Computed values

| crystal | symmetry | theory | result |
|---|---|---|---|
| K3CeSn2Se6 | C2/m, No. 12 | r2SCAN+rVV10 | nearest neighbours (Ce–Se) 2.87 Å; nearest neighbours (Sn–Se) 2.92 Å; nearest neighbours (K–Se) 3.28 Å |
| Rb3PrEr2S6 | C2/m, No. 12 | r2SCAN+rVV10 | nearest neighbours (Er–S) 2.74 Å; nearest neighbours (Pr–S) 2.86 Å; nearest neighbours (Rb–S) 3.25 Å |
| Fe2AlB2 | P4/mbm | DFT (r2SCAN) | nearest neighbours (B–B) 1.76 Å; nearest neighbours (Fe–B) 2.16 Å; nearest neighbours (Al–B) 2.24 Å |
| Cu6FeSnS8 | F-43m, No. 216 | DFT (r2SCAN) | nearest neighbours (Cu–S) 2.26 Å; nearest neighbours (Fe–S) 2.26 Å; nearest neighbours (Sn–S) 2.41 Å |
| Ti4CrIn3 | P4/mmm, No. 123 | DFT (r2SCAN) | nearest neighbours (Ti–Cr) 2.59 Å; nearest neighbours (Ti–In) 2.95 Å |
| Tl2U2TiSe6 | C2/m | r2SCAN+rVV10 | nearest neighbours (Ti–Se) 2.66 Å; nearest neighbours (U–Se) 2.86 Å; nearest neighbours (Tl–Se) 3.25 Å |
| Na4ScIn3S8 | R-3m | DFT (r2SCAN) | nearest neighbours (Sc–S) 2.62 Å; nearest neighbours (In–S) 2.63 Å; nearest neighbours (Na–S) 2.87 Å |
| NiPd4 | I4/mmm | DFT (r2SCAN) | nearest neighbours (Ni–Pd) 2.57 Å; nearest neighbours (Pd–Pd) 2.75 Å |
| Sc8RhIn3 | P63mc | DFT (r2SCAN) | nearest neighbours (Sc–Rh) 2.60 Å; nearest neighbours (Sc–In) 2.90 Å |
| Cu3Cr4O12 | Im-3, No. 204 | r2SCAN+U | nearest neighbours (Cu–O) 1.85 Å; nearest neighbours (Cr–O) 1.91 Å |
| YbRu4B4 | I41/acd, No. 142 | DFT (r2SCAN) | nearest neighbours (B–B) 1.80 Å; nearest neighbours (Ru–B) 2.12 Å; nearest neighbours (Yb–Ru) 2.89 Å |
| V6FeIr | Amm2, No. 38 | DFT (r2SCAN) | nearest neighbours (V–Fe) 2.54 Å; nearest neighbours (V–V) 2.54 Å; nearest neighbours (V–Ir) 2.56 Å |
| Ba4As2BrCl | P2/m, No. 10 | r2SCAN+rVV10 | nearest neighbours (Ba–As) 3.22 Å; nearest neighbours (Ba–Cl) 3.43 Å; nearest neighbours (Ba–Br) 3.45 Å |
| Tl4PdP2S8 | P-1, No. 2 | r2SCAN+rVV10 | nearest neighbours (P–S) 2.01 Å; nearest neighbours (Pd–S) 2.36 Å; nearest neighbours (Tl–S) 3.01 Å |
| Cs2CO3 | P21/c | DFT (r2SCAN) | nearest neighbours (C–O) 1.29 Å; nearest neighbours (Cs–O) 3.02 Å |
| La4AlSi | R3m, No. 160 | DFT (r2SCAN) | nearest neighbours (Al–Al) 2.99 Å; nearest neighbours (La–Si) 3.02 Å; nearest neighbours (La–Al) 3.35 Å |
| Cu2TiSn | Pmmn, No. 59 | DFT (r2SCAN) | nearest neighbours (Cu–Cu) 2.53 Å; nearest neighbours (Cu–Sn) 2.63 Å; nearest neighbours (Cu–Ti) 2.71 Å |
| ScPd14Te | P4/mmm | DFT (r2SCAN) | nearest neighbours (Pd–Pd) 2.78 Å; nearest neighbours (Sc–Pd) 2.79 Å; nearest neighbours (Pd–Te) 2.80 Å |
| Ba2AgTl3 | Cm, No. 8 | DFT (r2SCAN) | nearest neighbours (Ag–Tl) 2.95 Å; nearest neighbours (Tl–Tl) 3.10 Å; nearest neighbours (Ba–Tl) 3.51 Å; nearest neighbours (Ba–Ag) 3.58 Å |
| Rb2NiCl7 | C2/c, No. 15 | r2SCAN+U+rVV10 | nearest neighbours (Cl–Cl) 2.06 Å; nearest neighbours (Ni–Cl) 2.20 Å; nearest neighbours (Rb–Cl) 3.27 Å |
| C7H7NO3S | P-1, No. 2 | r2SCAN+rVV10 | nearest neighbours (C–H) 1.08 Å; nearest neighbours (O–N) 1.23 Å; nearest neighbours (C–C) 1.38 Å; nearest neighbours (O–S) 1.50 Å |
| InBi | Fm-3m | r2SCAN+rVV10 | nearest neighbours (In–Bi) 3.11 Å |
| La3Mg5 | Cmmm | DFT (r2SCAN) | nearest neighbours (La–Mg) 3.24 Å; nearest neighbours (Mg–Mg) 3.31 Å |
| Cs3Rb2NpO6 | C2/m, No. 12 | DFT (r2SCAN) | nearest neighbours (Np–O) 2.03 Å; nearest neighbours (Rb–O) 2.89 Å; nearest neighbours (Cs–O) 2.92 Å |
| Li3CuNb4O12 | P1, No. 1 | DFT (r2SCAN) | nearest neighbours (Nb–O) 1.86 Å; nearest neighbours (Cu–O) 1.97 Å; nearest neighbours (Li–O) 2.02 Å |
| Rb4HgS3 | Cc, No. 9 | r2SCAN+rVV10 | nearest neighbours (Hg–S) 2.49 Å; nearest neighbours (Rb–S) 3.09 Å |
| Rb3LiPb4 | Cmcm | DFT (r2SCAN) | nearest neighbours (Li–Pb) 2.97 Å; nearest neighbours (Pb–Pb) 3.05 Å; nearest neighbours (Rb–Pb) 3.67 Å |
| CsTl2CuCl5 | I4/mcm, No. 140 | r2SCAN+rVV10 | nearest neighbours (Cu–Cl) 2.25 Å; nearest neighbours (Tl–Cl) 3.12 Å; nearest neighbours (Cs–Cl) 3.56 Å |
| ZrNi2Ge2 | I4/mmm, No. 139 | DFT (r2SCAN) | nearest neighbours (Ni–Ge) 2.31 Å; nearest neighbours (Zr–Ge) 2.97 Å |
| Tl3BiSe4 | R-3m, No. 166 | r2SCAN+rVV10 | nearest neighbours (Tl–Se) 2.89 Å; nearest neighbours (Bi–Se) 2.95 Å |
| PaU2O6 | Immm, No. 71 | r2SCAN+U | nearest neighbours (Pa–O) 2.31 Å; nearest neighbours (U–O) 2.38 Å |
| Sc4Ag3Au | P4/mmm, No. 123 | DFT (r2SCAN) | nearest neighbours (Sc–Au) 2.93 Å; nearest neighbours (Sc–Ag) 2.95 Å |